{"formula": "cubic IrSbTe", "sg": "P213, #198", "xc": "r2SCAN meta-GGA", "shear modulus (VRH average) [GPa]": 88.89, "isotropic Young's modulus in the Voigt–Reuss–Hill (VRH) scheme [GPa]": 218.4, "c11 [GPa]": 280.1, "c12 [GPa]": 61.01, "c44 [GPa]": 77.28}